We ran binary-encounter-Bethe (BEB) theory on G0W0 levels//ωB97X-D3(BJ) on gaseous AsH2(OiPr) (name: isopropoxyarsine) (remark: not checked against measurements) and found that its electron energy at the ionization cross section maximum is 72 eV.